{"formula": "trigonal Ta₂NbC₃", "sg": "P-3m1, No. 164", "xc": "PET-OMAD-S (machine-learned potential)", "incompressibility [GPa]": 296}
{"formula": "monoclinic ZrSnS₂Se₂", "sg": "P2/m, No. 10", "xc": "r²SCAN+rVV10", "remark": "doubtful", "N(E) within ~0.4 eV of EF [states/eV per atom]": 0.100}
{"formula": "monoclinic ordered Sc₀.₆In₀.₂Ga₀.₂N", "sg": "Cm, No. 8", "case": "neutral scandium vacancy (V_Sc) (site 3 of 3), 30 atoms per supercell, pure elements as reference", "xc": "PBEsol", "E_f [eV]": 9.24}
{"formula": "tetragonal HfSi₅N₈", "sg": "I-4, No. 82", "case": "neutral silicon vacancy (V_Si) (site 2 of 2), supercell size: 28 atoms", "xc": "HSE06@PBE", "remark": "doubtful: the cell, or its vacuum, may be too small for this result", "theoretical widest band gap in the vicinity of the Fermi level [eV]": 2.169, "theoretical gap between the highest occupied and lowest unoccupied levels [eV]": 1.403, "total spin magnetic moment of the cell [Bohr magnetons]": 2, "maximum site-projected spin moment [Bohr magnetons]": 0.233}
{"formula": "tetragonal SnO", "case": "two-dimensional (2D) nanosheet, 1-layer slab", "xc": "LDA", "cleavage energy [J m-2]": 0.57}
{"formula": "GeTe", "case": "(11-20) thin film, thickness ~10 Å, Pb replacing the outermost Ge atoms", "xc": "RPBE", "theoretical E_gap [eV]": 0.22}
{"formula": "rhombohedral NiO", "sg": "R-3m, No. 166", "case": "substitutional chromium impurity at the nickel site (Cr_Ni), 1/14 substitution", "xc": "mBJ", "remark": "doubtful", "total spin magnetic moment of the cell [Bohr magnetons]": 2}
{"formula": "monoclinic ordered W₀.₅Mo₀.₅O₃", "sg": "Pm, No. 6", "case": "two-dimensional (2D) nanosheet, layer count 2", "xc": "r²SCAN+rVV10", "remark": "doubtful", "electron affinity (EA) [eV]": 8.31}
{"formula": "hexagonal ordered In₀.₅Ga₀.₅S₀.₅Se₀.₅", "sg": "P-6m2, No. 187", "case": "neutral indium-on-gallium antisite defect (In_Ga), 32 atoms per supercell, pure elements as reference", "xc": "rVV10", "E_f [eV]": 0.27}
{"formula": "rhombohedral ordered In₁.₅Al₀.₅O₃", "sg": "R3, No. 146", "case": "neutral indium vacancy (V_In) (site 2 of 3), supercell size: 40 atoms", "xc": "LDA", "average nearest-neighbor outward relaxation at the defect site [Å]": 0.126, "greatest distance moved by any host atom [Å]": 0.326}
{"formula": "Cd2Mg2S3Se", "sg": "Pmm2", "case": "Bi substituting for Mg (next to 4 S), 12.5% Bi", "xc": "LDA", "length of lattice vector a [Å]": 4.174, "b-axis length [Å]": 4.137, "c-axis length [Å]": 11.29, "average nearest-neighbor distance at the 4-coordinate dopant site [Å]": 2.736, "relative change in mean atomic volume [%]": 2.515}
{"formula": "rhombohedral Hf₃W₃Sb₂", "sg": "R32, No. 155", "case": "substitutional germanium impurity at the antimony site (Ge_Sb), Ge doping level: 12.5%", "xc": "r²SCAN+D3(BJ)", "N(E) within ~0.4 eV of EF [states/eV per atom]": 0.506}
{"formula": "monoclinic Li₃Al₂GaS₆", "sg": "C2, No. 5", "xc": "r²SCAN+D3(BJ)-ATM", "ε∞ (isotropic average)": 4.736}
{"formula": "tetragonal Ca₃LaSi₈", "sg": "P-4m2, No. 115", "case": "neutral oxygen interstitial defect (Oᵢ), supercell size: 24 atoms", "xc": "r2SCAN", "N(E) within ~0.4 eV of EF [states/eV per atom]": 0.267}
{"formula": "rhombohedral NbSSe", "sg": "R3m, No. 160", "case": "two-dimensional (2D) nanosheet, 1-layer slab", "xc": "LDA", "N(E) within ~0.2 eV of EF [states/eV per atom]": 0.920}
{"formula": "trigonal WMo₂", "sg": "P-3m1, No. 164", "case": "(10-10) facet, 7.7 Å thick film", "xc": "PBEsol", "N(E) within ~0.2 eV of EF [states/eV per atom]": 0.870}